Formula & Space group & Functional & Result \\
\hline
Co8IrS8 & Fm-3m & HSE06 & largest sphere-integrated Co moment magnitude 1.98 Bohr magnetons; largest sphere-integrated S moment magnitude 0.11 Bohr magnetons \\
La6NiCl11 & C2/m & HSE06 & largest sphere-integrated Ni moment magnitude 0.20 Bohr magnetons \\